- MgCp2 adsorbed on bare C54-TiSi2(001), coverage 0.64 per nm², intact: rev-vdW-DF2 (remark: partly dissociated, with a bond stretched by over 18%; the thin slab distorts; the surface is metastable, as it has a lower form) d_min(C_ads-Ti_surf) 2.40 angstrom
- adsorbed CF₂ on clean anatase-TiO₂(101), coverage 0.86 per nm², intact: r²SCAN+rVV10 (remark: at best metastable, as a reacted form is lower in r2SCAN+rVV10) d_min(C_ads-Ti_surf) 2.09 angstrom, d_min(C_ads-O_surf) 1.36 angstrom, largest Δr(C–F) upon adsorption 0.047 angstrom
- Mo(CO)₆ adsorbed at the bare (100) facet of TiN, coverage 0.86 per nm², intact: rev-vdW-DF2 d_min(C_ads-Ti_surf) 2.16 angstrom
- ZrCp(NMe2)3 adsorbed on bare Ti(0001), coverage 0.84 per nm², intact: rev-vdW-DF2 (remark: the program warned about an electronic state; at best metastable, as a reacted form is lower in r2SCAN+rVV10) d_min(C_ads-Ti_surf) 2.09 angstrom
- CH₂C on Si/Ti-terminated Ti₅Si₃(0001): rev-vdW-DF2 (remark: the program warned about an electronic state) d_min(C–Ti), adsorbate C to surface Ti 1.94 angstrom, d_min(H–Ti), adsorbate H to surface Ti 2.02 angstrom, C–C bond length in the adsorbate 1.41 angstrom, d_max(C-H) within the adsorbate 1.15 angstrom
- CpH adsorbed on Si-terminated TiSi(210) (axes b < c < a): rev-vdW-DF2 d_min(C–Ti), adsorbate C to surface Ti 2.33 angstrom, d_min(C–Si), adsorbate C to surface Si 1.98 angstrom, d_max(C-C) within the adsorbate 1.55 angstrom
- CCCC adsorbed on the Al-terminated (110) surface of γ-TiAl: rev-vdW-DF2 d_min(C–Ti), adsorbate C to surface Ti 2.02 angstrom, d_min(C–Al), adsorbate C to surface Al 1.98 angstrom, d_max(C-C) within the adsorbate 1.41 angstrom
- CH adsorbed on Al-terminated Al3Ti(110): rev-vdW-DF2 d_min(C–Ti), adsorbate C to surface Ti 2.02 angstrom, d_min(C–Al), adsorbate C to surface Al 2.08 angstrom, C–H bond distance in the adsorbate 1.10 angstrom